{"compound": "C at an interstitial site of the asymmetric 104° (2 -3 5)/(-1 0 -1) grain boundary in NiSi with the MnP structure", "system": "number 104 of 147 candidate sites, most stable first, ranked by a machine-learned force field, solute areal density 0.79 nm⁻²", "method": "DFT-r2SCAN", "remark": "not checked against measurements; may depend on the cell's size", "segregation energy from its most stable site in bulk NiSi (negative if bound) [eV]": 0.01}